With r²SCAN, we obtain for Na2ZnPH (P2_1/m, No. 11) an electron density of states mass of 1.0 m_e, an effective density of conduction states at 300 K of 2.7e+19 per cm³, a distance to the next conduction band of 0.00 eV, a hole mass of 0.48 m_e, a hole density of states mass of 2.1 m_e and an effective density of valence states at 300 K of 7.8e+19 per cm³.